BaMg2Sn2 (P4/nmm, #129), electrons | r2SCAN + spin-orbit coupling (remark: The undoped crystal's own electrons and holes change the coefficient by 10 μV/K or more up to 10²⁰ per cm³ at 300 K, up to 10²¹ at 600 K and up to 10²¹ at 900 K, and the second set's often at heavier doping and lower temperature too. Those values, of which some even have their sign reversed, hang on the overlap, and on giving electrons and holes the same relaxation time. r2SCAN can close a real gap. HSE06 gives these bands no gap) | Seebeck coefficient at 300 K (doping 1e+18 per cm³): 3 μV/K | Seebeck coefficient at 300 K (doping 1e+19 per cm³): 3 μV/K | Seebeck coefficient at 300 K (doping 1e+20 per cm³): 3 μV/K | Seebeck coefficient at 300 K (doping 1e+21 per cm³): 0 μV/K